Cd₂AuAg (space group Fm3̄m) by PET-OMAD-S (machine-learned potential) → lowest optical-branch frequency at the BZ center (negative for an imaginary mode) 82.52 cm⁻¹
ordered InP₀.₂Sb₀.₈ (space group R3m) by PET-OMAD-S (machine-learned potential) → lowest optical-branch frequency at the BZ center (negative for an imaginary mode) 26.23 cm⁻¹
K2RhF6 (space group P-3m1) by DFT-PBEsol → lowest optical-branch frequency at the BZ center (negative for an imaginary mode) 55.87 cm⁻¹
ordered Ru₃Ge₀.₅Si₀.₅ (space group P4/mmm) by PET-OMat-S (machine-learned potential) → lowest optical-branch frequency at the BZ center (negative for an imaginary mode) -73.04 cm⁻¹
CdI2-type hafnium(IV) selenide, (0001)-plane biaxial strain: +1.6% by PBE+D3(BJ) → lowest optical-branch frequency at the BZ center (negative for an imaginary mode) 94.72 cm⁻¹
SnBiBr (space group P3m1) by DFT (LDA) → lowest optical-branch frequency at the BZ center (negative for an imaginary mode) 51.15 cm⁻¹
WMoSeTe₃ (space group P3m1), pressurized to 1 GPa by rev-vdW-DF2 → lowest optical-branch frequency at the BZ center (negative for an imaginary mode) 27.92 cm⁻¹
In₃ClBr₂ (space group P6̄m2) by DFT-PBE → lowest optical-branch frequency at the BZ center (negative for an imaginary mode) 19.06 cm⁻¹
ordered Mg₀.₅Zn₀.₅Te (space group R3m) by DFT-PBEsol → lowest optical-branch frequency at the BZ center (negative for an imaginary mode) 27.99 cm⁻¹, average ε∞ 7.233, mean long-wavelength refractive index 2.689
ordered Zr₀.₅Ti₀.₅O₂ (space group I4̄m2), +1.5% strain applied along the [001] axis by CHGNet 0.3.0 (machine-learned potential) → lowest optical-branch frequency at the BZ center (negative for an imaginary mode) -183.8 cm⁻¹
2H-SiC (space group P63mc) by MS2 → lowest optical-branch frequency at the BZ center (negative for an imaginary mode) 260.7 cm⁻¹
MoSeTe (space group R3m), biaxially strained by +2.4% in the (0001) plane, cell otherwise fixed by DFT (LDA) → lowest optical-branch frequency at the BZ center (negative for an imaginary mode) 138.4 cm⁻¹
Cr3Si-type V₃As by DFT-r2SCAN → lowest optical-branch frequency at the BZ center (negative for an imaginary mode) 155.3 cm⁻¹
tetragonal tungstia (space group P4/nmm), (001)-plane biaxial strain: -3% by DFT-PBE → lowest optical-branch frequency at the BZ center (negative for an imaginary mode) -146.6 cm⁻¹
ordered Mg₀.₇₅Cd₀.₂₅O (space group P2/m) by SevenNet-0 (machine-learned potential) → lowest optical-branch frequency at the BZ center (negative for an imaginary mode) 104.2 cm⁻¹
wurtzite gallium monoarsenide, +2.4% strain applied along the [112̄0] axis by Tersoff (force field) → lowest optical-branch frequency at the BZ center (negative for an imaginary mode) 97.04 cm⁻¹
rutile nickelous fluoride, (001)-plane biaxial strain: +2% by CHGNet 0.3.0 (machine-learned potential) → lowest optical-branch frequency at the BZ center (negative for an imaginary mode) 61.12 cm⁻¹
MnIrAl2 (space group P4/mmm) by SevenNet-0 (machine-learned potential) → lowest optical-branch frequency at the BZ center (negative for an imaginary mode) 110.8 cm⁻¹
Y2Sc3InSb6 (space group Cm) by PET-OMat-S (machine-learned potential) → lowest optical-branch frequency at the BZ center (negative for an imaginary mode) 36.34 cm⁻¹
CsLuF₄ (space group R3̄m) by DFT-PBE (remark: doubtful) → lowest optical-branch frequency at the BZ center (negative for an imaginary mode) 40.06 cm⁻¹
Na₂TiMoO₆ (space group P4/mmm) by PET-MAD-S 1.6 (machine-learned potential) → lowest optical-branch frequency at the BZ center (negative for an imaginary mode) -216.8 cm⁻¹
MgCdZnO3 (space group P3m1) by MACE-MPA-0 (machine-learned potential) → lowest optical-branch frequency at the BZ center (negative for an imaginary mode) 31.16 cm⁻¹
rhombohedral silver bismuth diselenide (space group R3̄m) by DFT-PBEsol → lowest optical-branch frequency at the BZ center (negative for an imaginary mode) 69.54 cm⁻¹
Sc₂AlN₃ (space group Immm) by PET-OMat-S (machine-learned potential) → lowest optical-branch frequency at the BZ center (negative for an imaginary mode) 24.56 cm⁻¹